Formula & Space group & Theory & Bulk modulus [GPa] \\
\hline
AlFe2W8 & I4/mmm, tetragonal & r²SCAN & 256 \\